Calculated properties

At the transition-state theory on rev-vdW-DF2//r2SCAN+rVV10 (no better than guessing on published processes) level, the initial uptake of SiH3(NSi2H6) after the inhibitor aniline (100 Pa; a full layer wherever it stays) on W(110) (bare) against a-Si3N4 terminated by NH2 at 4.3 per nm² and NH at 4.3 per nm² (precursor at 10 Pa) (remark: this method missed its lab check on sticking probabilities; first steps on ideal surfaces, not a film's selectivity; one patch of a glass that a learned potential made; the slab has a lower form; this approach missed its lab check on selectivity; uptake on Si3N4 may be too low; uptake on W(110) is rough) shows a log10[uptake rate on W(110) / uptake rate on Si3N4] at 150 °C of 9.9, a log10[uptake rate on W(110) / uptake rate on Si3N4] at 250 °C of 9.0 and a log10[uptake rate on W(110) / uptake rate on Si3N4] at 350 °C of 8.4.